First-principles data

At the PBEsol level, In4P3As (R3m) (+1% biaxial strain in the (0001) plane) shows an average volume per atom of 26.4 Å3/atom.
At the MACE-MPA-0 (machine-learned potential) level, CaZn3O4 (Pm) shows an average volume per atom of 13.7 Å3/atom.